Compound; Space group; Theory; Volume per atom [Å^3/atom]
Zr2V2C3N; R-3m; r2SCAN; 10.9